Computed values

Q: What does r2SCAN+D3(BJ) give for CdSnO2 (Pmm2) (at 8 GPa)?
A: The longest distance from O to its first shell of neighbours is 2.238 Å and the change in volume is -11.30 %.